{"formula": "Zr27AsTe26", "sg": "P-6m2, no. 187", "xc": "DFT-r2SCAN", "V/N [Å³ per atom]": 24.1}
{"formula": "Al2GaN3", "sg": "Cm, no. 8", "xc": "DFT-r2SCAN", "self-trapped hole level depth [eV]": 0.68, "energy gain upon hole self-trapping [eV]": 0.011}
{"formula": "(110) antiperovskite SnMn3N surface", "xc": "DFT-r2SCAN", "surface formation energy [J/m²]": 1.17}
{"formula": "(001) Lu12Y11MoO48 surface", "sg": "Cm, no. 8", "xc": "DFT-r2SCAN", "surface formation energy [J/m²]": 1.00}
{"formula": "Zr2KTe6", "sg": "Amm2, no. 38", "xc": "r2SCAN+rVV10", "V/N [Å³ per atom]": 31.3}
{"formula": "MoGaLaCaO6", "sg": "Pc, no. 7", "xc": "r2SCAN+U", "formation energy from the elements [eV atom⁻¹]": -2.82}
{"formula": "orthorhombic TiY2O5", "xc": "DFT-HSE06", "V/N [Å³ per atom]": 13.3}
{"formula": "ZrHf2N4", "sg": "Fd-3m, no. 227", "xc": "DFT-HSE06", "calculated minimum direct band gap [eV]": 2.01, "calculated band-gap energy (incl. SOC) [eV]": 1.79}
{"formula": "MgCdO2", "sg": "R-3m", "case": "interstitial Cl", "xc": "DFT-r2SCAN", "remark": "with one O atom pushed out of its site", "lattice volume expansion due to a single chlorine interstitial [Å^3]": 32.5}
{"formula": "Ag2HgGeTe2S2", "sg": "C2", "case": "interstitial Ag", "xc": "a hydrogen-like model (on r2SCAN+rVV10's band mass)", "remark": "a hydrogen-like estimate", "donor depth below E_c [eV]": 0.01, "deepest defect transition level, from the nearer of the VBM and CBM [eV]": 0.01}
{"formula": "Al5C3N", "sg": "P6_3/mmc, no. 194", "case": "interstitial arsenic atom", "xc": "the study of a defect (r2SCAN, against HSE06's band edges)", "defect formation energy at mid-gap under the most favorable growth conditions [eV]": 6.07, "formation energy of the interstitial with the Fermi level at midgap, referenced to the pure element [eV]": 5.20}
{"formula": "GaIn31N32", "sg": "Pm-3m, no. 221", "xc": "r2SCANh", "magnetic moment [μ_B/atom]": 0.00}
{"formula": "AuMn6As7O24", "sg": "P2_1/m, no. 11", "xc": "r2SCAN+U", "crystallographic density D_x [g cm⁻³]": 4.83, "energy above the convex hull of competing phases [meV atom⁻¹]": 57}
{"formula": "Zn15GeO16", "sg": "Cm, no. 8", "xc": "B3LYP", "calculated band-gap energy (incl. SOC) [eV]": 2.45, "crystallographic density D_x [g cm⁻³]": 5.46, "energy above the convex hull of competing phases [meV atom⁻¹]": 48}
{"formula": "Al2SeS2", "sg": "I4_1md, no. 109", "case": "gap: HSE06", "xc": "the Bethe-Salpeter equation (on r2SCAN's bands, from HSE06's gap)", "excitation energy of the lowest bright exciton (using the HSE06 band gap) [eV]": 3.60}
{"formula": "ErCu3Se3", "sg": "P-31m", "xc": "DFT-r2SCAN", "K_0 [GPa]": 73}